SrGe2VO6 (space group C2/c), start: HSE06 by spin-polarised G0W0@HSE06 → energy of the lowest unoccupied d state relative to the CBM (G0W0 on HSE06) 2.68 eV
VFe2O4 (space group Imma), start: HSE06 by spin-polarised G0W0@HSE06 → energy of the lowest unoccupied d state relative to the CBM (G0W0 on HSE06) 0.00 eV
Cu3Sr2O5 (space group Immm) by spin-polarised G0W0@HSE06 → energy of the lowest unoccupied d state relative to the CBM (G0W0 on HSE06) 0.00 eV
CuMnC2O6 (space group C2/m) by spin-polarised G0W0@HSE06 → energy of the lowest unoccupied d state relative to the CBM (G0W0 on HSE06) 0.00 eV